First-principles data

Within optB88-vdW//rev-vdW-DF2, CCHCHCHCCHC on Rh(111) (remark: the same calculation in rev-vdW-DF2 missed its lab check) is found to have a formation energy referenced to gas-phase CH$_{4}$ and H$_{2}$ of 6.91 eV.